Calculated properties

[PBEsol on HSE06 geometries] monoclinic HfO2 (P2_1/c, No. 14), Hf-site In adjacent to a vacancy on the O sublattice, +2 charge state, spin-1/2, at the O site with 3 Hf neighbors at an average distance of 2.08 Å, near-C1 symmetry: total hafnium spin population = -0.03 electrons, total indium spin population = 0.00 electrons, total oxygen spin population = 1.03 electrons
[r²SCAN on HSE06 geometries] HfZrO4 (Pc, No. 7), hafnium–oxygen divacancy, polar o-phase, (001) planes stacked Hf/Zr/Hf/Zr, q = -1, spin state S = 1/2, O site with a first shell of 2 Hf + 1 Zr at d_avg = 2.11 Å, local symmetry ~C1 (remark: this charge is never the stable one): total hafnium spin population = -0.01 electrons, total oxygen spin population = 1.03 electrons, total zirconium spin population = -0.02 electrons
[PBEsol on HSE06 geometries] hafnon (HfSiO4), O-site N, spin-1/2 center with charge 0, near-Cs symmetry: total hafnium spin population = -0.01 electrons, total nitrogen spin population = 0.78 electrons, total oxygen spin population = 0.21 electrons, total silicon spin population = 0.01 electrons
[DD-PBE0 on HSE06 geometries] quartz (SiO2) (P3_221, No. 154), Si-site Hf adjacent to a vacancy on the O sublattice, charge state -1, total spin 1/2, approximate point group C1 (remark: a lower, rearranged state exists): total hafnium spin population = 0.56 electrons, total oxygen spin population = 0.26 electrons, total silicon spin population = 0.18 electrons